DFT results

ordered HfS0.5Se1.5, 2D sheet / CHGNet 0.3.0 (machine-learned potential) / lowest optical phonon at the zone centre (negative if imaginary): 18.37 cm⁻¹
ordered NiGe0.5Si0.5 (space group Pmn2_1, no. 31), (001) biaxial strain, ε = +1% / PET-OMat-S (machine-learned potential) / energy relative to the unstrained cell: 1.635 meV/atom / mean in-plane stress, positive in tension: 2.025 GPa
Ni3Ag3Sn2 (space group P4mm), +3% shear strain between [110] and [001] / r2SCAN / computed band gap: 0.00 eV
Fe2 Ni9 Pt1 (space group P4/mmm, no. 123), (100) biaxial strain, ε = +3% / PBEsol / magnetic moment: 0.93 μB per atom
Bi1 Mn1 Sn1 (space group Fmmm, no. 69) / LDA (remark: without LO-TO splitting) / highest zone-center phonon: 195 cm⁻¹
tetrataenite (NiFe) / PBEsol / lattice constant a: 2.482 Å / lattice constant c: 3.532 Å / density: 8.741 g/cm³ / mean distance to the nearest neighbour: 2.482 Å; vs lab value: a = 2.533, c = 3.582 Å (tetrataenite, tetraauricupride type, primitive tetragonal cell, Z=1); NiFe (tetrataenite, P4/mmm): density 8.28 g/cm³
K3 Nb2 O9 Ta1 (space group Amm2, no. 38), (100) biaxial strain, ε = +1.5% / PBEsol / computed smallest direct gap: 2.495 eV
Al1 B1 N2 (space group P3m1, no. 156), strained +1.5% in shear between [1-100] and [11-20] / PBE / energy relative to the unstrained cell: 0.734 meV/atom / shear stress: 1.869 GPa
ordered Zr0.5Ti0.5N (space group P4/mmm, no. 123), (001) biaxial strain, ε = -1.2% / PBE / strain normal to the (001) plane: 0.617 %
C1 Mo1 S1 Zr1 (space group P-6m2, no. 187), (0001) biaxial strain, ε = +1% / PET-MAD-S 1.6 (machine-learned potential) / energy relative to the unstrained cell: 2.552 meV/atom / mean in-plane stress, positive in tension: 2.889 GPa
InGaAl2Sb4 (space group P-4m2), +1% uniaxial strain along [110] / PBE / mean transverse strain: -0.314 %
Pt2GeSi (space group P21/m), +1% biaxial strain in the (001) plane / AM05 / density of states within about 0.2 eV of the Fermi level: 0.249 states/eV per atom / energy relative to the unstrained cell: 2.380 meV/atom / mean in-plane stress, positive in tension: 2.383 GPa